Calculated properties

PBEsol+SOC predicts that an In(Ag) center in DyAgCu₄ in F-43m, cubic (1 in 4) has a density of states within about 0.4 eV of the Fermi level of 1.154 states/eV per atom, a net spin moment of the cell of 18.97 μB, a largest spin moment on one atom of 4.589 μB and a largest orbital moment on one atom, in size of 2.813 μB. HSE predicts that vanadium at the Ti position in TiNb₂Mo₅ in I4/mmm, tetragonal (1 in 4) has a density of states within about 0.4 eV of the Fermi level of 0.599 states/eV per atom. HSE12s gives PtNiAuGa in P4mm, tetragonal a density of states within about 0.4 eV of the Fermi level of 0.257 states/eV per atom. HSE gives a Ru(Ti) center (site 2 of 2) in γ-trititanium pentoxide (1 in 12) (remark: doubtful: the cell isn't fully relaxed) a density of states within about 0.4 eV of the Fermi level of 0.005 states/eV per atom, a net spin moment of the cell of 6 μB and a largest spin moment on one atom of 0.719 μB. DFT-LDA predicts that La₆In₂C in Fm-3m, cubic has a density of states within about 0.4 eV of the Fermi level of 0.952 states/eV per atom. r2SCAN+SOC predicts that an Ir(Al) center in B8 aluminum phosphide (4.17% Ir) has a density of states within about 0.4 eV of the Fermi level of 0.123 states/eV per atom. HSE03 predicts that ErCo2Si2 in I4/mmm has a density of states within about 0.4 eV of the Fermi level of 0.264 states/eV per atom, a spin polarisation near the Fermi level of 0.84 % and a largest spin moment on one atom of 3.016 μB. r2SCAN+D3(BJ)-ATM gives Ag substituting for Au in Zr2AuAl2 in C2/m (1 in 6) a density of states within about 0.4 eV of the Fermi level of 0.558 states/eV per atom. rMS-RPBEl predicts that Heusler FeCo₂Ge (remark: doubtful: the average over energy may be far from the value at the Fermi level itself, and can even change the other way) has a density of states within about 0.4 eV of the Fermi level of 0.544 states/eV per atom and a spin polarisation near the Fermi level of -40.85 %. HSE predicts that a Gaᵢ⁰ center in brownmillerite-type Sr₂MnGaO₅ (36-atom cell) has a density of states within about 0.4 eV of the Fermi level of 0.030 states/eV per atom, a spin polarisation near the Fermi level of 100 %, a net spin moment of the cell of 17 μB and a largest spin moment on one atom of 3.717 μB. HSE predicts that Sr2MgPd4Si3 in P-4m2 has a density of states within about 0.4 eV of the Fermi level of 0.418 states/eV per atom. DFT-LDA gives Mg₄AuSn in R-3m, rhombohedral a density of states within about 0.4 eV of the Fermi level of 0.375 states/eV per atom.